Calculated properties

Crystal	Functional	Result
cubic AlP(100)/hexagonal ZnO(112̄0) stack	r2SCAN+rVV10 with HSE06 band edges	ΔE_v (AlP relative to ZnO) 1.49 eV; ΔE_c (AlP relative to ZnO) 1.23 eV
hexagonal MgTe(101̄0)/trigonal BaMg₂Bi₂(101̄1) stack	r2SCAN+rVV10 with HSE06 band edges	ΔE_v (MgTe relative to BaMg₂Bi₂) -1.78 eV; ΔE_c (MgTe relative to BaMg₂Bi₂) 0.764 eV